First-principles data

DFT (r2SCAN) gives orthorhombic MgRh₄Al₃ (space group Cmmm, No. 65) (+1.5% biaxial strain parallel to (001)) a unit-cell edge length a of 6.096 Å, a unit-cell edge length b of 12.19 Å, a lattice parameter c of 2.961 Å, a mass density of 7.801 g/cc, a mean distance to the closest neighbouring atom of 2.594 Å and a min. Rh–1NN distance of 2.578 Å. DFT (r2SCAN) gives Al3B4N6As (space group R3m) (+0.8% biaxial strain in the (0001) plane) a unit-cell edge length a of 2.952 Å, a lattice parameter c of 50.62 Å, a mass density of 3.692 g/cc, a mean distance to the closest neighbouring atom of 1.662 Å, a min. As–1NN distance of 1.944 Å and a perpendicular strain ε⊥ along the (0001) normal of -0.227 %. hybrid DFT (HSE06) gives monoclinic BaPd₂S₄ (space group P2₁/m, No. 11) a unit-cell edge length a of 6.703 Å, a unit-cell edge length b of 6.821 Å, a lattice parameter c of 7.278 Å, a mass density of 5.060 g/cc, a mean distance to the closest neighbouring atom of 2.370 Å and an interaxial angle β in the conventional cell of 109.3 degrees. DFT (r2SCAN) predicts that Zr2MnIr2CuAl2 (space group P-4m2) (P-4m2 order with 67% unlike pairs) has a unit-cell edge length a of 4.469 Å, a lattice parameter c of 6.111 Å, a mass density of 10.06 g/cc and a mean distance to the closest neighbouring atom of 2.694 Å. DFT-PBEsol predicts that monoclinic Ni₃Cu₇ (space group Cm, No. 8) has a unit-cell edge length a of 15.34 Å, a unit-cell edge length b of 2.479 Å, a lattice parameter c of 5.961 Å, a mass density of 9.380 g/cc, a mean distance to the closest neighbouring atom of 2.468 Å and an interaxial angle β in the conventional cell of 104.1 degrees. DFT-PBEsol gives Pb3Hg2S2Te3 (space group Cm) (+0.8% uniaxial strain along [010]) a unit-cell edge length a of 14.90 Å, a unit-cell edge length b of 4.339 Å, a lattice parameter c of 10.29 Å, a mass density of 8.580 g/cc, a mean distance to the closest neighbouring atom of 2.834 Å and a min. Te–1NN distance of 2.750 Å. DFT-PBEsol gives Ta4MoSi3C8 (space group P3m1) a unit-cell edge length a of 3.207 Å, a lattice parameter c of 22.33 Å, a mass density of 8.348 g/cc and a mean distance to the closest neighbouring atom of 1.977 Å. DFT (r2SCAN) gives orthorhombic CoFeBi₂O₈ (space group Cmmm, No. 65) (under 1.5 GPa pressure) a unit-cell edge length a of 6.495 Å, a unit-cell edge length b of 6.511 Å, a lattice parameter c of 6.556 Å, a mass density of 7.915 g/cc, a mean distance to the closest neighbouring atom of 1.923 Å and a min. Co–1NN distance of 1.866 Å.